| Crystal | Symmetry | Method | C$_{44}$ [GPa] | Poisson's ratio ν$_{H}$ in the Hill approximation | Polycrystalline longitudinal sound velocity [km/s] | Transverse acoustic velocity v$_{T}$ in polycrystalline form [km/s] | Θ$_{D}$ (elastic) [K] |
|---|---|---|---|---|---|---|---|
| CdSnSb$_{2}$ (cadmium tin antimonide) | I-42d | MACE-MPA-0 (machine-learned potential) | 15.66 | 0.368 | 3.175 | 1.452 | 147.7 |
| Ni-Cu compound Ni$_{5}$Cu$_{4}$ | I4/mmm | MEAM (force field) | 107.5 | 0.309 | 5.436 | 2.859 | 424.2 |